## a-SiCN:H (39 at.% H, Si36N22C28H54), reaction Si-C + NH3 → Si-NH2 + H-C of one molecule with one Si-C bond, at one 1.85 Å bond picked as typical, with the attacked Si bonded to 1 N and 3 C, and the leaving C to 1 H and 3 Si at angles of 104°, 111° and 116° to the bond
r2SCAN+rVV10 results
remark: this method missed its lab check on reaction energies; the glass is a bond-switching model; other bonds change too
ΔGr (T = 25 °C, pi = 1 bar for every gas): 2.27 eV
ΔGr (T = 400 °C, pi = 1 bar for every gas): 2.93 eV
ΔGr (T = 900 °C, pi = 1 bar for every gas): 3.77 eV

## organosilicate glass (SiCOH) in porous form (methyl:Si = 2:3, cell formula Si27C18O45H54), reaction Si-CH3 + H2O → Si-OH + CH4 of one molecule with one Si-CH3 bond, at one 1.83 Å bond picked for a low transition state, with the attacked Si bonded to 3 O and 1 C, and the leaving C to 3 H and 1 Si at angles of 110°, 110° and 112° to the bond
r2SCAN+rVV10 results
remark: this method missed its lab check on reaction energies; the glass is a bond-switching model
ΔG_rxn (25 °C, gas-phase byproduct, each gas at 1 bar): -1.09 eV
ΔG_rxn (400 °C, gas-phase byproduct, each gas at 1 bar): -1.02 eV
ΔG_rxn (900 °C, gas-phase byproduct, each gas at 1 bar): -0.92 eV